Simulation summary

Formula  Space group  Functional  one-shot GW bandgap before subtracting the exciton binding energy [eV]
GaTl3S3  P-1  G0W0 from r²SCAN, before the exciton  2.05
low-pressure Mg3BN3  -  G0W0 from r²SCAN, before the exciton  3.29
Ba2BiInO6  R-3  G0W0 from r²SCAN, before the exciton  1.48
OsBa2H6  Fm-3m  G0W0 from r²SCAN, before the exciton  3.49
larnite (Ca2SiO4)  -  G0W0 from r²SCAN, before the exciton  7.84
SnGeO3  R-3  G0W0 from r²SCAN, before the exciton  3.85
orthorhombic AlYO3  -  G0W0 from r²SCAN, before the exciton  8.37